Calculations on CoPt3Ni4 (C2/m) with DFT (PBEsol) yield a volume of 12 Å³ per atom.
Calculations on tetragonal SnIn₂Se₂Te₂ (I4̄m2, #119) with DFT (PBEsol) yield a volume of 28 Å³ per atom.
With PET-OMat-S (machine-learned potential), we obtain for In4Al2NAs5 (P3m1) (at 1.5 GPa) a volume of 24 Å³ per atom.
With r2SCAN+D4, we obtain for 1T-SiTe₂ (-1.2% [11̄00] uniaxial strain) a volume of 28 Å³ per atom.